Simulation summary

compound  space group  method  result
C<sub>16</sub>H<sub>17</sub>ClO<sub>2</sub>Sn  Cc  r2SCAN+rVV10  valence-band hole effective mass at an angle of 8° to c 9.4 m₀; hole effective mass along the b axis 26 m₀; hole effective mass at 8° from the a* axis 46 m₀
Ta7Nb3  P21/m  r2SCAN meta-GGA  g(E<sub>F</sub>) 1.24 per eV per atom
Zr<sub>2</sub>VPd  P4/mmm  r2SCAN meta-GGA  magnitude of C<sub>Q</sub>(V) 4.62 MHz; highest V NQR frequency 0.989 MHz; Pd-site V<sub>zz</sub> -9.37 ×10²¹ V/m²; EFG asymmetry (Pd) 0.00; magnitude of C<sub>Q</sub>(Pd) 150 MHz; highest Pd NQR frequency 44.9 MHz
KAgScCl<sub>5</sub>  C2/c  HSE06 hybrid DFT  calculated direct gap E<sub>g</sub>^dir 4.22 eV; calculated energy gap including spin-orbit interaction 4.19 eV